DFT results

Formula & Symmetry & Case & Theory & Remark & Result & experimental value \\
\hline
Te$_{2}$O$_{2}$SeS & Pm & -2% biaxial strain in the (001) plane & HSE06+D3 & - & a-axis lattice constant 4.326 Å; lattice parameter b 3.520 Å; c 7.971 Å; mass per unit volume 5.492 g cm⁻³; mean nearest-neighbour distance 2.121 Å; minimum first-shell coordination distance d$_{min}$ of S 2.474 Å & - \\
C$_{10}$H$_{6}$Br$_{2}$AgAt$_{4}$N$_{2}$ & P-1 & at 1 GPa & r2SCAN+D3(BJ) & - & a-axis lattice constant 6.643 Å; lattice parameter b 8.668 Å; c 8.598 Å; mass per unit volume 4.750 g cm⁻³; mean nearest-neighbour distance 1.494 Å; average distance from the At site to its first coordination shell 2.205 Å & - \\
Ta-W-Mn compound Ta$_{5}$WMn$_{4}$ & P4/mmm & at 3 GPa & r2SCAN meta-GGA & - & a-axis lattice constant 3.069 Å; c 15.45 Å; mass per unit volume 14.94 g cm⁻³; mean nearest-neighbour distance 2.654 Å & - \\
CdPb$_{2}$ZnO$_{4}$ (cadmium lead zinc oxide) & Imm2 & at 2.5 GPa & r2SCAN meta-GGA & - & a-axis lattice constant 5.717 Å; lattice parameter b 5.784 Å; c 8.218 Å; mass per unit volume 8.019 g cm⁻³; mean nearest-neighbour distance 2.118 Å; minimum first-shell coordination distance d$_{min}$ of Pb 2.313 Å & - \\
BaBiO3 & Pm-3m & - & DFT (PBEsol) & - & a-axis lattice constant 4.364 Å; mass per unit volume 7.877 g cm⁻³ & BaBiO3 (orthorhombic): density 7.88 g/cm³ \\
cobalt & Pm-3n & - & r2SCAN meta-GGA & - & a-axis lattice constant 4.437 Å; mass per unit volume 8.960 g cm⁻³; mean nearest-neighbour distance 2.284 Å; closest interatomic contact involving cobalt 2.219 Å & Co (hcp, P63/mmc): density 8.85 g/cm³ (298 K) \\
MgCdHg$_{2}$Se$_{4}$ (magnesium cadmium mercury selenide) & I-42m & - & HSE06 hybrid DFT & - & a-axis lattice constant 6.126 Å; c 12.18 Å; mass per unit volume 6.205 g cm⁻³; mean nearest-neighbour distance 2.614 Å; minimum first-shell coordination distance d$_{min}$ of Hg 2.674 Å; maximum distance from Hg to its first-shell neighbors 2.674 Å & - \\
silicon diselenide & I4/mcm & - & HSE06+D3 & doubtful: two programs disagree under rev-vdW-DF2 & a-axis lattice constant 8.173 Å & - \\